PW6B95-D3(BJ)//ωB97X-D3(BJ) gives the gas-phase protolysis NbF5 + N2H4 → Nb(NH2NH)F4 + HF (remark: the same calculation in ωB97M-V missed its lab check on transition metals' reaction enthalpies) a molar reaction enthalpy Δ<sub>r</sub>H at T = 298 K of 10.9 kJ/mol.